Calculated properties

We ran PBEsol on ZrVSn in I4/mmm and found that its DOS within ~0.2 eV of EF is 0.638 states/eV per atom, its G_VRH is 49.80 GPa, its Hill-averaged Young's modulus is 132.9 GPa, its c11 is 152.1 GPa, its c12 is 128.0 GPa and its c13 is 109.5 GPa. When the Mg-Au-In compound Mg₂AuIn in Fm3̄m is calculated with r2SCAN-L, the DOS within ~0.2 eV of EF is 0.321 states/eV per atom. When the La-Pd-Al compound LaPd₂Al in R3̄m is calculated with HSE06, the DOS within ~0.2 eV of EF is 0.445 states/eV per atom, the average Fermi velocity is 6.394 10⁵ m/s, the G_VRH is 30.75 GPa, the Hill-averaged Young's modulus is 82.60 GPa, the c11 is 146.8 GPa and the c12 is 72.02 GPa. When ordered Cd₂PdGa₀.₅Al₀.₅ in P6̄m2 (on the lattice of Mg4Pd2GaAl) is calculated with HSE06, the DOS within ~0.2 eV of EF is 0.192 states/eV per atom. We ran HSE12s+SOC on TaPd5 in Cmmm (+1.6% biaxial strain in the (010) plane) and found that its DOS within ~0.2 eV of EF is 0.377 states/eV per atom, its total energy per atom referenced to zero strain is 5.802 meV per atom and its half-trace of the in-plane stress tensor (compression negative) is 3.571 GPa. We ran HSE06 on hafnium germanide (Hf₂Ge) in I4/mcm (-3% biaxial strain in the (001) plane, other dimensions held) and found that its DOS within ~0.2 eV of EF is 0.336 states/eV per atom, its total energy per atom referenced to zero strain is 38.12 meV per atom and its half-trace of the in-plane stress tensor (compression negative) is -11.30 GPa. We ran HSE06 on L12 TiIr3 in Pm-3m and found that its DOS within ~0.2 eV of EF is 0.494 states/eV per atom and its average Fermi velocity is 5.661 10⁵ m/s. We ran PBEsol on nickel indium telluride (Ni₃In₂Te₂) in R3̄m and found that its DOS within ~0.2 eV of EF is 0.490 states/eV per atom, its G_VRH is 37.03 GPa, its Hill-averaged Young's modulus is 96.30 GPa, its c11 is 134.6 GPa, its c12 is 61.97 GPa and its c13 is 54.89 GPa. We ran AM05 on Ti2W3C5 in Amm2 and found that its DOS within ~0.2 eV of EF is 0.736 states/eV per atom. We ran WC on palladium silicide (PdSi₂) in Fm3̄m and found that its DOS within ~0.2 eV of EF is 0.318 states/eV per atom and its average Fermi velocity is 7.774 10⁵ m/s. We ran BEEF-vdW on barium copper oxide (BaCu₃O₄) in Cmmm (+1% biaxial strain in the (010) plane) and found that its DOS within ~0.2 eV of EF is 0.278 states/eV per atom, its spin polarisation near the Fermi level is 11.00 %, its maximum local spin moment is 0.332 μB, its total energy per atom referenced to zero strain is 1.163 meV per atom and its half-trace of the in-plane stress tensor (compression negative) is 1.373 GPa. We ran PBEsol on anti-rutile Ti₂N (-1% biaxial strain in the (110) plane) and found that its DOS within ~0.2 eV of EF is 0.474 states/eV per atom, its total energy per atom referenced to zero strain is 3.929 meV per atom and its half-trace of the in-plane stress tensor (compression negative) is -5.333 GPa. We ran HISS on the Y-Mn-Pb compound YMnPb in P6₃/mmc (on the lattice of ScMnPb) and found that its DOS within ~0.2 eV of EF is 0.429 states/eV per atom, its spin polarisation near the Fermi level is -32.75 % and its maximum local spin moment is 4.579 μB. When palladium indium antimonide (PdInSb) in P3m1 is calculated with PBEsol, the DOS within ~0.2 eV of EF is 0.421 states/eV per atom, the average Fermi velocity is 9.171 10⁵ m/s, the direction-averaged Drude plasma frequency is 7.276 eV, the intraband plasma energy for polarisation parallel to the basal plane is 8.016 eV, the ħω_p,c is 5.505 eV and the product of resistivity and electron mean free path, averaged over directions is 9.616 10⁻¹⁶ Ω m². When TiNbCo4Al2 in Pmm2 is calculated with LAK (remark: doubtful: the average over energy may be far from the value at the Fermi level itself, and can even change the other way), the DOS within ~0.2 eV of EF is 0.788 states/eV per atom. When lead iridium rhodium nitride (Pb₂IrRhN₂) in Pmmm is calculated with rMS-RPBEl, the DOS within ~0.2 eV of EF is 0.363 states/eV per atom. When the Mg-Ta-Ir compound MgTaIr₂ in Fm3̄m is calculated with HSE06, the DOS within ~0.2 eV of EF is 0.711 states/eV per atom and the average Fermi velocity is 3.814 10⁵ m/s. We ran PBEsol on AgAuSn in R-3m and found that its DOS within ~0.2 eV of EF is 0.298 states/eV per atom, its direction-averaged Drude plasma frequency is 5.658 eV, its intraband plasma energy for polarisation parallel to the basal plane is 6.100 eV, its ħω_p,c is 4.649 eV, its product of resistivity and electron mean free path, averaged over directions is 14.93 10⁻¹⁶ Ω m² and its product of resistivity and electron mean free path in the ab plane is 12.88 10⁻¹⁶ Ω m². We ran PBEsol on calcium lanthanum sulfide (CaLaS₂) in P4/mmm and found that its DOS within ~0.2 eV of EF is 0.305 states/eV per atom, its average Fermi velocity is 7.333 10⁵ m/s, its G_VRH is 43.20 GPa, its Hill-averaged Young's modulus is 109.0 GPa, its c11 is 129.5 GPa and its c12 is 78.07 GPa. We ran AM05 on InAg2Bi in Pm (at 8 GPa) and found that its DOS within ~0.2 eV of EF is 0.324 states/eV per atom and its average Fermi velocity is 8.815 10⁵ m/s. When the Mg-Ag-Cu compound MgAg₂Cu in I4/mmm (+1.2% biaxial strain in the (110) plane) is calculated with PBEsol, the DOS within ~0.2 eV of EF is 0.295 states/eV per atom, the average Fermi velocity is 12.02 10⁵ m/s, the total energy per atom referenced to zero strain is 2.044 meV per atom and the half-trace of the in-plane stress tensor (compression negative) is 1.796 GPa. When InSe in F-43m is calculated with r2SCAN+D4, the DOS within ~0.2 eV of EF is 0.598 states/eV per atom, the average Fermi velocity is 4.779 10⁵ m/s and the relative total energy (R3m phase taken as zero) is 342.4 meV per atom. When WAl2Cu in P4/mmm is calculated with PBEsol, the DOS within ~0.2 eV of EF is 0.485 states/eV per atom, the G_VRH is 57.87 GPa, the Hill-averaged Young's modulus is 155.3 GPa, the c11 is 303.6 GPa, the c12 is 94.26 GPa and the c13 is 123.8 GPa. When Ti₃MoC₂N₂ in P4mm is calculated with r2SCAN, the DOS within ~0.2 eV of EF is 0.420 states/eV per atom.